First-principles data

[DFT (PBEsol)] Ru (ruthenium), slab cut parallel to the (001) plane, slab thickness of about 9 Å: lattice constant a = 2.666 Å, mean distance to the nearest neighbour = 2.608 Å, height between the outermost atoms = 7.371 Å
[DFT (PBEsol)] Ge2BiSb3Te8 in P1, Mg substituting for Sb (next to 3 Sb and 3 Te), 1 in 6: lattice constant a = 4.190 Å, lattice constant b = 7.289 Å, lattice constant c = 13.58 Å, mean distance from the doped site to its 6 nearest neighbours = 3.001 Å, change in volume per atom = -0.541 %
[DFT (r2SCAN)] Ge2Si3 in C2/m: lattice constant a = 20.28 Å, lattice constant b = 3.910 Å, lattice constant c = 5.519 Å, β of the conventional cell = 105.8 °
[DFT (PBEsol)] TaNbAsP in Imm2: lattice constant a = 3.358 Å, lattice constant b = 3.388 Å, lattice constant c = 11.46 Å, density = 9.674 g/cm³, mean distance to the nearest neighbour = 2.539 Å, shortest distance between two atoms = 2.510 Å
[DFT (PBEsol)] W6RhPt in P4/mmm, substitutional Zn impurity at the Pt site (Zn_Pt), 1 out of 4: lattice constant a = 3.944 Å, lattice constant c = 7.851 Å, mean distance from the doped site to its 12 nearest neighbours = 2.779 Å, change in volume per atom = -0.262 %
[DFT (PBE)] Ga5P2As2Sb in Cm, substitutional Zn impurity at the Ga site (Zn_Ga) (next to 3 P and 1 Sb), 1 out of 15: lattice constant a = 6.987 Å, lattice constant b = 4.037 Å, lattice constant c = 16.87 Å, mean distance from the doped site to its 4 nearest neighbours = 2.490 Å, change in volume per atom = -0.802 %
[DFT (PBE)] In3Al3As5Sb in Cm, substitutional Zn impurity at the Al site (Zn_Al) (site 3 of 3), dopant: Zn, 16.7%: lattice constant a = 14.09 Å, lattice constant b = 4.239 Å, lattice constant c = 12.17 Å, mean distance from the doped site to its 4 nearest neighbours = 2.511 Å, change in volume per atom = -0.229 %
[DFT (PBEsol)] Al5P4As in I-4: lattice constant a = 8.714 Å, lattice constant c = 5.512 Å, density = 2.648 g/cm³, mean distance to the nearest neighbour = 2.377 Å, shortest distance between two atoms = 2.369 Å
[DFT (PBEsol)] ZrHfO4 in P-4m2: lattice constant a = 3.569 Å, lattice constant c = 5.154 Å
[DFT (r2SCAN)] MoSiC2 in P3m1, Nb substituting for Mo, 5.56% Nb: lattice constant a = 3.116 Å, lattice constant c = 5.543 Å, mean distance from the doped site to its 4 nearest neighbours = 2.102 Å, change in volume per atom = 0.299 %
[DFT (PBEsol)] SnSiO4 in P2: lattice constant a = 5.739 Å, lattice constant b = 5.274 Å, lattice constant c = 8.401 Å
[DFT (r2SCAN)] Ga3AlAs4 in P-42m, substitutional Ge impurity at the Ga site (Ge_Ga) (site 2 of 2), -1.2% (001) epitaxial strain, dopant fraction 1/12: lattice constant a = 5.612 Å, lattice constant c = 5.762 Å, mean distance from the doped site to its 4 nearest neighbours = 2.506 Å, change in volume per atom = 0.731 %